Simulation summary

| Compound | Functional | Remark | Calculated E_LUMO − E_HOMO, including tail states [eV] |
|---|---|---|---|
| glassy Ga₂O₃ | DD-PBE0 on r2SCAN+rVV10 cells | a learned potential made the glass | 4.93 |